DFT results

C→N substitution at the TiC(111)∥4H-SiC(0001) interface, 3.05×10¹⁴ atoms/cm² by HSE06 hybrid DFT (remark: a lone dopant may differ; an idealized interface; the same calculation in r2SCAN failed its lab check on Si and Ge) => substitutional site energy on the C site in the interior of 4H-SiC, relative to the main interface site 2.22 eV, substitutional site energy on the C site in the fourth atomic layer of 4H-SiC, relative to the main interface site 1.60 eV, solute energy relative to the main interface site (substituted for C, second atomic layer on the TiC side) 0.00 eV, energy for C-site substitution in the TiC interior with respect to the main interfacial site -0.25 eV
Hf in place of Ti at the interface of TiSi(101) on Si(001), 1.69×10¹⁴ per cm² by HSE06 hybrid DFT (remark: an idealized interface; the same calculation in r2SCAN failed its lab check) => E(Ti site, TiSi atomic layer 3) − E(main interface site) 0.00 eV, energy for Ti-site substitution in the TiSi interior with respect to the main interfacial site 0.02 eV
Ge/Si(111) heterojunction with S on an interfacial Ge or Si site, 1.95×10¹⁴ atoms/cm² by HSE06 hybrid DFT => total energy with the impurity replacing Si in the interior of Si minus that with it at the main interface site 0.03 eV, relative energy (Si site in the 3rd Si atomic layer vs. main interface site) 0.03 eV, substitutional impurity energy in the second atomic plane of silicon, referenced to the principal interface site 0.00 eV, total energy with the impurity replacing Ge in the interior of Ge minus that with it at the main interface site 0.47 eV
Sb in place of As at the interface of In0.25Ga0.75As on GaAs(001), 1.56×10¹⁴ per cm² by HSE06 hybrid DFT => energy for As-site substitution in the GaAs interior with respect to the main interfacial site 0.00 eV, ΔE vs. main interface site (As site, GaAs atomic layer 4) 0.00 eV, solute energy relative to the main interface site (substituted for As, second atomic layer on the GaAs side) 0.00 eV, energy for As-site substitution in the In0.25Ga0.75As interior with respect to the main interfacial site 0.03 eV
Pt(110) contact on β-Ga2O3(100) with Ga replaced by Si at the interface, 1.89×10¹⁴ atoms/cm² by r2SCAN meta-GGA (remark: a lone dopant may differ; an idealized interface; this method failed its lab check on Si and Ge) => ΔE(X_Ga, bulk β-Ga2O3), referenced to the main interface site 0.95 eV, energy relative to the main interface site for substitution of Ga in the 6th atomic layer of β-Ga2O3 1.54 eV, energy difference from the main interface site for a dopant replacing Ga in the fourth atomic plane of beta-Ga2O3 0.33 eV, ΔE(X_Ga, layer 2 of β-Ga2O3), referenced to the main interface site 0.00 eV, relative energy of the impurity substituting for Ga in the first β-Ga2O3 atomic layer, referenced to the main interface site 1.07 eV
Si(001)/PtSi(001) heterointerface with S atoms occupying Si sites, 0.84×10¹⁴ atoms/cm² by r2SCAN meta-GGA (remark: another sort of site lies lower; an idealized interface; this method failed its lab check) => total energy with the impurity replacing Si in the interior of Si minus that with it at the main interface site 2.09 eV, energy change on moving the dopant from the main interface site to the Si lattice site in the seventh atomic layer on the Si side 1.90 eV, relative energy (Si site in the 3rd Si atomic layer vs. main interface site) 0.57 eV, substitutional impurity energy in the second atomic plane of silicon, referenced to the principal interface site 0.26 eV, substitutional impurity energy in the first atomic plane of silicon, referenced to the principal interfacial site 0.00 eV, ΔE (interface interstitial minus main interface site) -0.51 eV
As in place of Si at the interface of β-Si3N4 on Si(111), 1.95×10¹⁴ per cm² by r2SCAN meta-GGA (remark: another sort of site lies lower; an idealized interface; this method failed its lab check) => ΔE(X_Si, bulk β-Si3N4), referenced to the main interface site 5.93 eV, ΔE(X_N, bulk β-Si3N4), referenced to the main interface site 3.36 eV